complex of added hydrogen and a trivalent carbon center (back-bonded to three Si) near the interface in structural model 3 of SiO2-covered polar-face 4H-SiC, 0.9 Å into the 4H-SiC from interface 2, the C face, (000-1), of 4H-SiC against SiO2 by DFT (r2SCAN) (remark: one site in one model; a lower structure may be missing; the same calculation in HSE06 missed its lab check) => binding energy (positive if bound) relative to interstitial H 5.0 Å into the 4H-SiC (Fermi level at the VBM of 4H-SiC) 2.99 eV, binding energy (positive if bound) relative to interstitial H 5.0 Å into the 4H-SiC (Fermi level at mid-gap of 4H-SiC) 4.29 eV, binding energy (positive if bound) relative to interstitial H 5.0 Å into the 4H-SiC (Fermi level at the CBM of 4H-SiC) 2.10 eV